When a 3C-SiC crystal (F-43m) with 3.0×10²¹ cadmium atoms per cubic centimeter incorporated on 6.25% of its silicon sites (non-SOC calculation, ordered array of neutral impurities, host at its undoped r2SCAN lattice constants) is calculated with LAK on r2SCAN geometries (remark: not checked against measurements; its carriers are neither clearly free nor bound; the valence band edge is ill-defined), the doping-induced shift of the lowest level of the split valence band edge (majority spin) is -0.593 eV, the majority-spin VB edge spectral weight in the lowest split component is 40 %, the doping-induced energy shift of the second-lowest VBM sublevel, majority spin is 0.352 eV and the spectral weight of the second-lowest-energy component of the split valence band maximum in the majority-spin channel is 50 %.
We ran ωB97X-D3(BJ) on the gas-phase abstraction TaH3Cp2 + Br → TaH2Cp2 + HBr and found that its Ta–H bond distance (reacting bond, first reactant) is 1.77 Å, its first-reactant Mayer bond order for the Ta–H bond that undergoes reaction is 0.92 and its Hirshfeld partial charge on the Ta atom of the first reactant is 0.25 e.